Calculated properties

Within HSE06, KCuHgHfO4 (space group P2/m) is found to have a net magnetic moment of 0.00 μB per atom. Cr2Mo3O12 (space group R-3, no. 148) was studied in r²SCAN, where its computed least direct gap equals 2.55 eV. La5Au2Bi (space group I4/mcm) was studied in r²SCAN+rVV10, where its bulk modulus equals 52 GPa. Within r²SCAN, Fe2MnGa (space group P21/m, no. 11) is found to have a volume of 12.7 Å³ per atom. Within r²SCAN+D4, the (0001) face of Ra2S (space group P-3m1, no. 164) is found to have a work function of 2.89 eV. Within r²SCAN+rVV10, Cd31CmAsTe23S8 (space group Cm, no. 8) is found to have a formation energy of -0.58 eV per atom. Within r²SCAN, TaNiAl (space group F-43m, no. 216) is found to have a bulk modulus of 173 GPa. Cu3PO4 (space group P-43n, no. 218) was studied in r²SCAN+U, where its formation energy equals -1.35 eV per atom. Within r²SCAN, H_i in Nb4WC5 (space group I4/m, no. 87) is found to have a binding energy of one added H atom of -1.60 eV, a volume that one added H atom takes up of 7.1 Å³ and a change of the cell's net moment with one H atom added of 0.00 μB. Within r²SCAN+rVV10, the (103) surface of Li7BiS2 (space group I4/mmm) (another cut) (remark: may be polar) is found to have a surface energy of 0.51 J/m². The (001) face of Mg3Rh2Pd2Bi (space group P4/nmm, no. 129) was studied in r²SCAN, where its adsorption energy of whole H2S in r2SCAN equals -0.14 eV. La2SmInSbAs2 (space group P4/nmm, no. 129) was studied in r²SCAN, where its density equals 6.51 g/cm³, its energy above competing phases equals 42 meV/atom and its states at Fermi level equals 0.20 per eV per atom.